BaCeNiSe4 [P21/m] / r2SCAN+rVV10 / quadrupole coupling size (Ni) 30.8 MHz / highest NQR line (Ni) 15.8 MHz
monoclinic HfTi5N6 [C2/m] / DFT (r2SCAN) / elastic constant (C44) 207 GPa / elastic constant (C55) 205 GPa / elastic constant (C66) 175 GPa / elastic constant (C15) -32.9 GPa / elastic constant (C25) 22.0 GPa / elastic constant (C35) 0.4 GPa
trigonal AcInPuO6 [P-31c] / r2SCAN+U / electrons per atom (filled shells, O 2p) 4.6 / band centre from the valence band top (filled shells, O 2p) -2.36 eV
La3Fe2Cr2CmO12 [Pmm2] / r2SCAN+U shifted to the HSE06 gap / refractive index at 589 nm (along a) 2.34 / refractive index at 589 nm (along b) 2.29 / refractive index at 589 nm (along c) 2.30
monoclinic AgSbBr4 [C2/c], 121Sb Mössbauer spectrum / r2SCAN+rVV10 / isomer shift against InSb (Sb) -8.49 mm/s / quadrupole coupling (Sb) 3.58 mm/s / field gradient Vzz (Sb) -8.16 ×10²¹ V/m² / field gradient's asymmetry (Sb) 0.82
monoclinic Ti2NbPd8 [C2/m] / DFT (r2SCAN) / field gradient Vzz (Ti) -0.27 ×10²¹ V/m² / field gradient's asymmetry (Ti) 0.26 / quadrupole coupling size (Ti) 1.62 MHz / highest NQR line (Ti) 0.344 MHz / field gradient Vzz (Nb) -2.85 ×10²¹ V/m² / field gradient's asymmetry (Nb) 0.70
ZrCoAl [P-62m] / DFT (r2SCAN) / interband ε2 (0.5 eV) 31 / interband ε2 (0.75 eV) 26 / interband ε2 (1 eV) 22 / interband ε2 (1.25 eV) 28 / interband ε2 (1.5 eV) 29 / interband ε2 (2 eV) 32
rhombohedral SrMgPdCu [R3m] / DFT (r2SCAN) / volume 23.2 Å³/atom